Calculated properties

sinoite (N2OSi2), neutral V_{Si}, 30-atom cell | r²SCAN+D4 | net spin magnetisation per cell: 4 μ_B | largest single-site spin moment (m_max): 0.638 μ_B
CoFe3(010) slab (Cmmm, No. 65), 6.0 Å film | PBEsol (remark: doubtful: it includes the strain energy of another functional's geometry) | E_surf: 3.32 J/m²
TaNbC2 (P3m1), Sc substituting for Ta, 1 in 9 | PBE | density of states within about 0.4 eV of the Fermi energy: 0.713 states/eV per atom
PtS4Sn (P2/m, No. 10), nanosheet, 1 layer | PBE+D3(BJ) | E_f: -0.42 eV per atom
La3PTe2(110) slab (I4/mmm, No. 139), 6.3 Å film | r2SCAN | work function φ: 2.92 eV
HfSeTe (P3m1, No. 156), nanosheet, 1 layer | LDA | work function φ: 5.00 eV
Ge3Si2Sn (Pmn2_1, No. 31), B_{Si} (site 1 of 2), 1 in 8 | rev-vdW-DF2 (remark: doubtful) | energy of substitution: 0.76 eV
CsLaS2 (R-3m, No. 166) | PET-OMat-S (machine-learned potential) | arithmetic mean of the Voigt and Reuss shear moduli: 19.75 GPa | Young's modulus E in the Hill approximation: 50.07 GPa | polycrystalline Poisson's ratio ν (Hill average): 0.267 | longitudinal sound velocity vl (polycrystalline): 3.842 km s⁻¹ | transverse elastic wave velocity in the polycrystal: 2.165 km s⁻¹ | Debye temperature from elastic constants: 223.3 K
α-SiZr(010) slab, 5.7 Å film | PBEsol (remark: doubtful: it includes the strain energy of another functional's geometry) | E_surf: 2.02 J/m²
ordered Hf0.25Zr0.75Se2 (C222, No. 21) | LDA | E_f: -1.21 eV per atom
ordered Sb2Se1.5Te1.5(010) slab (C2/m, No. 12), 4.1 Å film | PBEsol+D3 (remark: doubtful: it includes the strain energy of another functional's geometry) | E_surf: 0.44 J/m²
AlCoCu, thin film exposing the (100) face, about 7 Å thick, with In for the outermost Al | PBE | density of states within about 0.2 eV of the Fermi energy: 0.897 states/eV per atom | degree of spin polarisation around EF: -32.52 % | largest single-site spin moment (m_max): 1.354 μ_B
SiAs, sheet | PBE | E_vac − E_CBM: 3.70 eV
BiSb (R3m), (11-20) surface, 6.7 Å film | PBE (remark: doubtful: it includes the strain energy of another functional's geometry) | E_surf: 0.40 J/m²
rock-salt CsF (Fm-3m, No. 225) | r2SCAN | electron effective mass m*: 0.42 m₀
SSb4Se2Te3, neutral V_{Se} (3-fold site) in a sheet, 20-atom cell | SCAN (remark: doubtful) | E_vac − E_CBM: 4.14 eV